With r2SCAN+SOC, we obtain for an In_Sn center in rhombohedral Ge11 Sn1 (space group R3, #146) (sublattice concentration 1/4) an electronic DOS in a window of about ±0.4 eV centered on the Fermi energy of 0.089 states/eV per atom.
Calculations on hexagonal Na1 P1 Rb2 (space group P63/mmc, #194) with PBEsol+D3 (remark: doubtful: it includes the strain energy of another functional's geometry) yield a formation energy from the elements of -0.27 eV per atom.
With WC, we obtain for cubic Cu1 Hf1 In1 Pd1 (space group F-43m, #216) an electronic DOS in a window of about ±0.2 eV centered on the Fermi energy of 0.389 states/eV per atom and an average vF of 5.129 10⁵ m/s.
With r2SCAN, we obtain for tetragonal Ba3 O6 Re1 (space group I4/m, #87) an average volume per atom of 16.7 Å3/atom.
With HSE06, we obtain for the (101) facet of tetragonal Fe1 Ti2 (space group I4/mmm, #139) (8.4 Å slab) a work function φ of 3.15 eV.
With r2SCAN, we obtain for a neutral Va_Ge center (site 2 of 7) in trigonal Ge7 Sn5 (space group P3m1, #156) (periodic cell with 36 atoms) a mean radial shift ⟨Δr⟩ of the defect's first neighbours (negative if inward) of -0.516 angstrom and a largest displacement magnitude among host-lattice atoms of 2.171 angstrom.
With SevenNet-0 (machine-learned potential), we obtain for a neutral Mn_Pd center (10-fold site) in tetragonal Bi1 Mn1 Pd5 (space group P4/mmm, #123) (28-atom simulation cell, with respect to the elemental phases) an E_form of 0.54 eV.
Calculations on tetragonal Pt3 Ru1 Y4 (space group P4/mmm, #123) with HSE06 (remark: doubtful: it includes the strain energy of another functional's geometry) yield a formation energy from the elements of -1.14 eV per atom.
Calculations on tetragonal Ag1 Hg2 In1 Te4 (space group I-42m, #121) with r2SCAN yield an a-axis length of 6.588 angstrom and a lattice constant c of 12.85 angstrom.
Calculations on the (010) facet of orthorhombic Ba5 Ca1 (space group Amm2, #38) (6.4 Å slab) with r2SCAN+SOC (remark: doubtful: it includes the strain energy of another functional's geometry) yield a surface energy per unit area of 0.35 J/m².
With r2SCAN, we obtain for a Co_Ni center in tetragonal Ga1 Ni2 Si1 (space group P4/mmm, #123) (sublattice concentration 1/16) an a-axis length of 2.773 angstrom, a lattice constant c of 5.920 angstrom, an average bond length at the dopant site (13 nearest neighbors) of 2.559 angstrom and a relative change in volume per atom of -0.230 %.
Calculations on Sb substituting for Si in Ba5Ga5Si (space group P-6m2) (1 in 4) with BEEF-vdW (remark: doubtful) yield an electronic DOS in a window of about ±0.4 eV centered on the Fermi energy of 0.383 states/eV per atom.
Calculations on a 2D form of monoclinic Pt1 Se4 Zr1 (space group C2/m, #12) (thickness of 2 layers) with HSEsol yield a VBM depth below vacuum of 5.75 eV.
Calculations on monoclinic Al1 Au6 Y1 (space group C2/m, #12) with PBEsol yield an electronic DOS in a window of about ±0.2 eV centered on the Fermi energy of 0.300 states/eV per atom, a Voigt–Reuss–Hill shear modulus of 27.66 GPa, a Young's modulus (Voigt–Reuss–Hill average) of 77.77 GPa, a Poisson's ratio νH in the Hill approximation of 0.406, an isotropic aggregate VP of 3.393 km/s and a S-wave velocity of the polycrystalline material of 1.351 km/s.
With r2SCAN, we obtain for a K_Ba center (12-fold site) in orthorhombic Ba2 O7 Ta2 (space group Cmcm, #63) (sublattice concentration 1/8) a total spin moment ms of the cell of 0.968 μ_B and a maximum atom-resolved spin moment of 0.063 μ_B.
Calculations on the (001) facet of tetragonal Se4 Zr5 (space group I4/m, #87) (7.2 Å slab) with r2SCAN yield a surface energy per unit area of 1.27 J/m².